crystal & case & theory & remark & C_Q (e²qQ/h) of ¹¹⁵In [MHz] \\
\hline
amorphous In-Zn oxide (In:Zn = 1:2) & In atom (bonded to 5 O; 3.56 Å from the defect) at an O vacancy holding two H (charge 0; as two H on metals; the missing O was bonded to 2 In and 2 Zn; nearest metals In at 2.1 Å, Zn at 2.2 Å, Zn at 2.4 Å, In at 2.8 Å and Zn at 3.0 Å) & HSE06 on r2SCAN geometries & such values missed their lab check, which had only other elements; a learned potential made the glass; includes a lasting rearrangement of the glass; the sign means little, as η is near 1 & -243 \\